Computed values

Q: What does DD-PBE0 on HSE06 geometries give for Li on Al's site next to interstitial H in wurtzite AlN (space group P63mc) (charge 0, spin 1/2, about Cs symmetry, nucleus: Li with 1 H at 1.83 Å, 4 N at 1.88 to 2.26 Å and 3 Al at 2.50 to 2.62 Å, part of the defect, 2.1 Å from the atom with the most spin)?
A: The isotropic ⁷Li hyperfine coupling a is 1.07 MHz, the axial ⁷Li hyperfine coupling b (A∥ = a + 2b) is 4.13 MHz, the quadrupole coupling eQVzz/h of ⁷Li is 0.44 MHz and the net spin on the atom (in its Voronoi cell) is 0.037 electrons.

Task: estimate the DD-PBE0 on HSE06 geometries result for Li_i-Be_Ga in monoclinic Ga2O3 (charge +1, spin 1/2, on the Ga site with 4 O at a mean 1.84 Å, about Cs symmetry, nucleus: Li with 4 O at 1.78 to 1.97 Å, 1 Be at 2.34 Å and 1 Ga at 2.36 Å, part of the defect, 1.97 Å from the atom with the most spin).
Answer: isotropic ⁷Li hyperfine coupling a -2.32 MHz, axial ⁷Li hyperfine coupling b (A∥ = a + 2b) 2.88 MHz, quadrupole coupling eQVzz/h of ⁷Li -0.17 MHz and net spin on the atom (in its Voronoi cell) -0.003 electrons

Task: estimate the PBEsol on HSE06 geometries result for Li on Zn's site next to W on In's site in InGaZnO4 (space group P2/m) (Ga and Zn ordered in rows, charge 0, spin 1, on the In site with 6 O at a mean 2.19 Å, about C1 symmetry, nucleus: Li with 4 O at 1.96 to 2.05 Å, part of the defect, 3.51 Å from the atom with the most spin) (remark: sensitive to the k-mesh).
Answer: isotropic ⁷Li hyperfine coupling a -0.04 MHz, axial ⁷Li hyperfine coupling b (A∥ = a + 2b) 0.59 MHz, quadrupole coupling eQVzz/h of ⁷Li -0.07 MHz and net spin on the atom (in its Voronoi cell) 0.001 electrons